According to PBEsol, the (001) facet of Nb5Te4 in I4/m (5.5 Å film) has a DOS within ~0.2 eV of E_F of 0.741 states/eV per atom.
According to PW91, the (110) facet of TiN (titanium(III) nitride) (8.9 Å film) has a DOS within ~0.2 eV of E_F of 0.371 states/eV per atom.
According to PBE, a (001) thin film of TiSi2 (titanium disilicide) (about 9 Å thick, with Zr for the outermost Ti) has a DOS within ~0.2 eV of E_F of 0.617 states/eV per atom.
According to r²SCAN, the (0001) facet of hcp elemental iron in P63/mmc (9.6 Å film) (remark: doubtful) has a DOS within ~0.2 eV of E_F of 1.574 states/eV per atom.
At the PBE level, the (11-20) facet of rhombohedral elemental bismuth (4.6 Å film) shows a DOS within ~0.2 eV of E_F of 0.341 states/eV per atom.
At the BLYP level, the (111) facet of In3Lu in Pm-3m (7.8 Å film) (remark: doubtful) shows a DOS within ~0.2 eV of E_F of 0.582 states/eV per atom.
According to PBE, the (11-20) surface of Nb2CN in P3m1 (8.2 Å film) has a DOS within ~0.2 eV of E_F of 0.565 states/eV per atom.
According to LDA, rock-salt HfN in Fm-3m has a DOS within ~0.2 eV of E_F of 0.311 states/eV per atom and a Fermi velocity averaged over the Fermi surface of 10.74 10⁵ m/s.